Calculated properties

Crystal  System  Theory  Remark  Result
low-density SiO2 glass  one He atom, most stable site in a single supercell, center 3.11 Å from the nearest unperturbed host atom, shortest guest–host distance d(He–O) = 3.12 Å, static  r2SCAN+rVV10  the glass is a bond-switching model  highest harmonic vibrational wavenumber of the guest in the rigid glass 120 1/cm
amorphous silicon nitride with 20 at.% incorporated H (SiN:H, simulated as Si44N62H26)  one Xe atom, most stable site in a single supercell, center 2.87 Å from the nearest unperturbed host atom, shortest guest–host distance d(Xe–H) = 2.88 Å, static  r2SCAN+rVV10  the glass is a bond-switching model  highest harmonic vibrational wavenumber of the guest in the rigid glass 50 1/cm; ω_harm of the guest (2nd highest mode, fixed host) 30 1/cm; 3rd highest harmonic normal-mode frequency of the gas species with the glass network fixed 20 1/cm
phosphosilicate glass with one P to eight Si (modelled as Si32P4O74)  one CH4 molecule, at one cell's lowest site, centred 3.07 Å from the nearest atom of the undisturbed glass, closest contact H to O 2.73 Å, at rest  r2SCAN+rVV10  the glass is a bond-switching model  guest harm. vib. freq. (13th highest, glass fixed) 130 1/cm; guest harm. vib. freq. (14th highest, glass fixed) 110 1/cm
amorphous Si:H at 10 at.% H concentration (cell composition H12Si108)  one H2 molecule, at one cell's bottleneck, in a ring of 8 Si atoms, centred 1.19 Å from the nearest atom of the undisturbed glass, closest contact H to H 1.62 Å, at the transition state  r2SCAN+rVV10  a learned potential made the glass; for the intact gas, which may also react with the glass  highest harmonic vibrational wavenumber of the guest in the rigid glass 3940 1/cm; ω_harm of the guest (2nd highest mode, fixed host) 880 1/cm; 3rd highest harmonic normal-mode frequency of the gas species with the glass network fixed 640 1/cm; guest harm. vib. freq. (4th highest, glass fixed) 350 1/cm; guest harm. vib. freq. (5th highest, glass fixed) 280 1/cm